Calculated properties

monoclinic RuNb2Te4 (C2/m), (110) slab, d_slab = 10.6 Å by HISS (remark: doubtful) -> theoretical band-gap energy 0.70 eV